- ZrTiVS6 [Cm, no. 8]: r²SCAN+D3(BJ) mean distance from the S site to its 3 nearest neighbours 2.454 Å
- KAuCdS2 [P2/c, no. 13]: r2SCAN mean distance from the S site to its 3 nearest neighbours 2.524 Å
- CaSO3 [P2_1/c, no. 14]: PBEsol mean distance from the S site to its 3 nearest neighbours 1.543 Å
- V2SnPt2S10 [Cm]: rVV10 mean distance from the S site to its 3 nearest neighbours 2.457 Å